formula; case; functional; remark; subsurface segregation energy from the fifth to the second atomic plane (negative if favourable) [eV]
H-covered diamond (110) surface; neutral S atom on C's site, 1.07 nm² cell; HSE06-D3(BJ)//r²SCAN+rVV10; "r2SCAN+rVV10 missed its lab check; a carrier lies partly on the slab's underside; its electronic state is in doubt; the dopant has lost some of that site's bonds; the reference's carrier lies at the surface, so it depends on that one's depth"; -2.61